{"formula": "rutile TiO2", "sg": "P42/mnm", "case": "Cu_Ti, charge +2, spin 5/2, about C1 symmetry, nucleus: Ti with 6 O at 1.82 to 2.13 Å, 3.19 Å from the atom with the most spin", "xc": "r2SCAN on HSE06 geometries", "remark": "not checked against measurements; a lower, rearranged state exists", "⁴⁷Ti quadrupolar coupling constant [MHz]": 18.6}
{"formula": "hafnium zirconium oxide (HfZrO4)", "sg": "Pc", "case": "Ti_Hf, polar orthorhombic phase, Hf and Zr in alternate (001) planes, charge -1, spin 1/2, about C1 symmetry, nucleus: Ti with 7 O at 2.03 to 2.42 Å, part of the defect and with the most spin", "xc": "r2SCAN on HSE06 geometries", "remark": "not checked against measurements", "⁴⁷Ti quadrupolar coupling constant [MHz]": 55.3}
{"formula": "beta-Si3N4", "sg": "P63/m", "case": "nearest-neighbor Ti_Si–V_N pair, charge 0, spin 1/2, on the N site with 3 Si at a mean 1.73 Å, about Cs symmetry, nucleus: Ti with 4 N at 1.91 to 2.75 Å, part of the defect and with the most spin", "xc": "HSE", "remark": "not checked against measurements", "⁴⁷Ti quadrupolar coupling constant [MHz]": 23.9, "EFG asymmetry parameter η": 0.71}
{"formula": "4H-SiC", "sg": "P63mc", "case": "Ti_i, 4H polytype, charge +1, spin 3/2, about C3v symmetry, nucleus: Ti with 6 C at 2.12 to 2.34 Å and 6 Si at 2.22 to 2.47 Å, part of the defect and with the most spin", "xc": "PBEsol on HSE06 geometries", "remark": "not checked against measurements", "⁴⁷Ti quadrupolar coupling constant [MHz]": 11.2}
{"formula": "tetragonal SrTiO3", "sg": "I4/mcm", "case": "Cu_Ti, charge -2, spin 1/2, about C1 symmetry, nucleus: Ti with 6 O at 1.86 to 2.06 Å, 3.84 Å from the atom with the most spin, mean of 2 alike", "xc": "DD-PBE0 on HSE06 geometries", "remark": "not checked against measurements; some of the distortion may be the host's own", "⁴⁷Ti quadrupolar coupling constant [MHz]": 7.38}
{"formula": "m-HfO2", "case": "Ti_i, charge +3, spin 1/2, about C1 symmetry, nucleus: Ti with 6 O at 1.89 to 2.67 Å and 2 Hf at 2.57 to 2.69 Å, part of the defect and with the most spin", "xc": "PBEsol on HSE06 geometries", "remark": "not checked against measurements", "⁴⁷Ti quadrupolar coupling constant [MHz]": 97.2}